Simulation summary

We ran GW (G₀W₀@r2SCAN) on Ga3Ru (P42/mnm) and found that its calculated energy gap is 0.79 eV. When Ga2BaTe4 (P4/nbm) is calculated with HSE06, the calculated energy gap is 1.15 eV. We ran HSE06 on Mn3Cl7F (Cm) and found that its calculated energy gap is 0.99 eV. When PdNi2F6 (P42/mnm) is calculated with HSE06, the calculated energy gap is 3.88 eV. We ran r2SCAN on La2IrPt4Ga3 (P-4m2) and found that its calculated energy gap is 0.00 eV. We ran r2SCAN on PtCo3Fe (P21/m) and found that its calculated energy gap is 0.00 eV. We ran HSE06 on La6CS5 (C2/m) and found that its calculated energy gap is 0.00 eV. We ran HSE06 on PaAgRbTe3 (P21/m) and found that its calculated energy gap is 1.43 eV. When UPa2Rb3As6 (C2/m) is calculated with HSE06, the calculated energy gap is 1.12 eV. We ran HSE06 on C7H10Cl3NO4 (P31) and found that its calculated energy gap is 5.79 eV. When In2Te3 (Imm2) is calculated with HSE06, the calculated energy gap is 0.93 eV. Measurements on In2Te3 (F-43m) find a band gap of 1.2 eV. We ran HSE06 on In2CaTe4 (I4/m) and found that its calculated energy gap is 1.66 eV. When Nb2TiS6 (C2/m) is calculated with HSE06, the calculated energy gap is 0.00 eV. We ran r2SCAN on Os4BaSb12 (Im-3) and found that its calculated energy gap is 0.00 eV. When it is measured, the band gap is 0 eV (filled skutterudite, a metal, no gap). When YSmRb2Te4 (P2/m) is calculated with HSE06 (remark: 4f levels left out), the calculated energy gap is 1.94 eV. When NaAc5S8 (I-4) is calculated with r2SCAN+rVV10, the calculated energy gap is 2.62 eV.